When B20 NiSi [P213] is calculated with PBEsol, the average DOS within approximately ±0.4 eV of the Fermi level is 0.354 states/eV per atom.
We ran r²SCAN-L on Rb2TcCl2I4 [C2/m] and found that its average DOS within approximately ±0.2 eV of the Fermi level is 1.436 states/eV per atom.
When Sc₈TeSe₃ [Amm2] is calculated with HSE06, the theoretical band gap is 0.00 eV.
When an iodine-on-selenium substitution (site 2 of 3) in Zn₄Cd₂S₃Se₃ [Pm] (1 of 6 replaced) is calculated with PBEsol, the substitution energy is 1.49 eV.